DFT results

amorphous HfO2 with 6.7 OH per nm², reaction O-H* + Hf(NO3)4 → O-Hf(NO3)3* + HNO3 at a full inhibitor layer of (dimethylamino)trimethylsilane (bound by SiMe3(NMe2) + H* → SiC3H9* + C2H7N; 2.5 per nm²), less one molecule per cell,, 1.19 nm² cell by rev-vdW-DF2//r2SCAN+rVV10 (remark: not checked against measurements; one patch of a glass that a learned potential made) → reaction energy from the separated reactants to the separated products -1.06 eV